First-principles data

compound; symmetry; system; functional; remark; substitution energy [eV]
SnAl5Sr5; No. 187; lead atom occupying an aluminum lattice site (PbAl) (3-fold site), 1 of 20 replaced; DFT-r2SCAN; -; -0.54
Fe5CoGe6; P2/m; Si substituting for Ge (next to 2 Co and 4 Fe), 1 in 12; DFT-r2SCAN; doubtful; -0.38
Al5GaSb6; No. 146; mercury atom occupying a gallium lattice site (HgGa), 1 of 4 replaced; PET-OMAD-S (machine-learned potential); -; 0.79
IrIn8O8; I4/mmm; Pb substituting for In (site 2 of 2), 1 in 16; DFT-r2SCAN; -; 0.08
Sn4Pb2SSe5; No. 1; chlorine atom occupying a selenium lattice site (ClSe) (site 3 of 5), 1 of 10 replaced; DFT-HSE06; -; -0.05
BiCu2YO2Se2; No. 99; lanthanum atom occupying an yttrium lattice site (LaY), 1 of 4 replaced; DFT-HSE06; doubtful: it includes the strain energy of another functional's geometry; -0.04
Ga4Ag8Sr; No. 2; copper atom occupying a silver lattice site (CuAg) (10-fold site), 1 of 16 replaced; DFT-HSE06; -; 0.06
Nb3Au; Pm-3n; Ge substituting for Au, 1 in 8; GAM; doubtful: it includes the strain energy of another functional's geometry; -1.91
Zn7NiCa2; No. 21; gold atom occupying a zinc lattice site (AuZn) (site 2 of 5), 1 of 21 replaced; r²SCAN+rVV10; doubtful; -0.48
monoclinic As2Se3; No. 14; iodine atom occupying a selenium lattice site (ISe) (site 2 of 3), 1 of 24 replaced; HSE06+D3(BJ); doubtful: it includes the strain energy of another functional's geometry; 0.53
ADP (H6PNO4); No. 122; germanium atom occupying a phosphorus lattice site (GeP), 1 of 4 replaced; vdW-DF-cx; doubtful: it includes the strain energy of another functional's geometry; 4.65
VKCl6; No. 216; tungsten atom occupying a vanadium lattice site (W_V), 1 of 4 replaced; DFT-r2SCAN; doubtful; 0.31
Pt3TaTi2; No. 74; manganese atom occupying a titanium lattice site (MnTi) (next to 8 Pt, 2 Ta and 2 Ti), 1 of 12 replaced; DFT-PBEsol; doubtful; 1.10
wolframite-type NiMoO4; P2/c; Ta substituting for Ni, 1 in 4; DFT-r2SCAN; "not the ground state; doubtful"; -3.68
Ag2Ga2S3Te; C2; P substituting for S (site 1 of 2), 1 in 12; DFT-PBEsol; -; 1.40
Cu2LiSi; No. 225; iron atom occupying a copper lattice site (FeCu), 1 of 16 replaced; r²SCAN+rVV10; -; 0.35